gaseous PtBr3; PBE0-D3(BJ); shortest center-to-ligand Pt-Br distance 2.291 Å; maximum Pt-Br distance between the central atom and its ligands 2.322 Å; IAO charge on the central Pt 0.62 e; QTAIM charge on the central Pt 0.51 e